First-principles data

r2SCAN run on CuS (F-43m), wavelength: 1240, thickness: 200 finished: contrast of the reflectance between polarisations at 1240 nm = 0 points